DFT results

## amorphous InGaZnO_x (In/Ga/Zn molar ratio 5/1/6), O atom (bonded to 2 In and 2 Zn; 3.36 Å from the defect) at an O vacancy holding one H (charge -1; as H on metal; the missing O was bonded to 2 In and 2 Zn; nearest metals Zn at 2.0 Å, Zn at 2.1 Å, In at 2.1 Å, In at 2.3 Å and In at 3.7 Å)
HSE06 on r2SCAN geometries results
remark: such values missed their lab check; a learned potential made the glass; metals trap two of the electrons, and in HSE06 such forms are almost never as stable as charge +1; includes a lasting rearrangement of the glass
¹⁷O quadrupolar coupling constant C_Q: 3.16 MHz